DFT results

detailed balance with unit sticking on rev-vdW-DF2 run on SiCl2_ads on molybdenum (111) (remark: this method missed its lab check on binding energies; some starts fell apart, so it may be short-lived) finished: log10 of the desorption rate constant in s⁻¹ (200 °C) = -18.8, log10 of the desorption rate constant in s⁻¹ (300 °C) = -12.6, log10 of the desorption rate constant in s⁻¹ (400 °C) = -8.3
PBEsol run on α-cristobalite SiO2(101) with 4.9 single silanols per nm², band of the bend of CH bonded to two C and Ru (the 2nd highest in wavenumber of 5 such; one mode per cell) at the reacting site after the step O-H* + RuCp2 → O-Ru(C5H5)* + CpH, 1.6 nm² cell (remark: not checked against measurements; the product may have lower forms; rough, from few k-points) finished: infrared intensity (per cell, summed over both in-plane directions) = 0.1 km/mol
PBEsol run on β-phase Si3N4 (0001) surface with areal densities of 6.0 OH/nm² and 6.0 NH/nm², band of the N-H stretch of hydrogen-bonded NH bonded to two Si (9 modes per cell), cell covering 1.5 square nanometres (remark: not checked against measurements) finished: infrared intensity (per cell, field normal to the surface) = 22 km/mol
optB88-vdW on rev-vdW-DF2 geometries run on bare Cu(100) substrate, ordered monolayer of the carboxylic acid C11H5F17O2 (R-COOH → RCOO* + ½ H2, R = 1H,1H,2H,2H-perfluorodecyl), 2.63 molecules/nm², 1 per cell (remark: not checked against measurements; noisy by about 0.05 eV) finished: work function of the uncoated surface = 4.85 eV
PBEsol run on C guest atom in an interstitial hole of the asymmetric 64° (8 -9 1 12)/(3 2 -5 -18) grain boundary of A3 (hcp) Ru, number 32 of 106 candidate sites, most stable first, ranked by a machine-learned force field, solute areal density 0.8 nm⁻² (remark: not checked against measurements) finished: segregation energy from its most stable site in bulk Ru (negative if bound) = -0.97 eV
CCSD(T)//ωB97X-D3(BJ) run on gas-phase dissociative electron attachment e⁻ + BMe2(OAc) → BMe2 + OAc⁻ (remark: not checked against measurements) finished: thermochemical threshold energy at 0 K = 2.54 eV
ωB97X-D3(BJ) run on the gas-phase ligand exchange Pt(CH2CHCH2)2 + SiH2Cl2 → Pt(CH2CHCH2)Cl + SiH2ClCH2CHCH2 finished: transition-state entropy at 298 K and 1 bar (relative to the separated reactants, singlet path, step 1 of 2) = -174.1 J/(mol K), zero-point contribution to the transition-state enthalpy (relative to the separated reactants, singlet path, step 1 of 2) = 4.7 kJ/mol
PBEsol on rescaled r2SCAN geometries run on Ta in No. 229, one fluorine atom captured by a single vacancy (remark: not checked against measurements) finished: log10 of the vacancies per host atom needed to trap half of the F (100 °C) = -29.3, log10 of the vacancies per host atom needed to trap half of the F (400 °C) = -16.4, log10 of the vacancies per host atom needed to trap half of the F (800 °C) = -10.4
HSE06 run on H interstitial defect in amorphous InGaZnO4, cooling rate = 270 K/ps, 168-atom cell, configuration 5 (remark: a learned potential made the glass; not checked against measurements; the RPA puts such levels lower in energy) finished: transition level below conduction band (+1/-1, between each charge's most stable site, counting only the hydride at -1) = -0.63 eV, transition level below conduction band (+1/-1, between each charge's most stable site) = 0.02 eV
harmonic transition-state theory on r2SCAN+rVV10//rev-vdW-DF2 run on the reaction cyclo[C(CH)CCHCHCH]* → cyclo[C(CH)CCCHCH]* + H* on Si-terminated IrSi(011) (axes b < a < c) (remark: the same calculation in rev-vdW-DF2 missed its lab check on barriers) finished: log10 of the forward rate constant in s⁻¹ (200 °C) = -0.2, log10 of the forward rate constant in s⁻¹ (300 °C) = 2.1, log10 of the forward rate constant in s⁻¹ (400 °C) = 3.7, log10 of the backward rate constant in s⁻¹ (300 °C, per site at unit coverages) = 2.0
r2SCAN+rVV10 run on Ru monomer on Au(111) (remark: this method missed its lab check on metal adatoms) finished: adsorption energy from the free atom (negative if bound) = -3.263 eV
ωB97M-V//ωB97X-D3(BJ) run on gas-phase electron-impact dissociative ionization CF3O + e⁻ → O⁺ + CF3 + 2e⁻, parent molecule: trifluoromethoxy radical (remark: not checked against measurements; unsure, as CCSD(T) disagrees) finished: thermochemical threshold energy at 0 K = 18.08 eV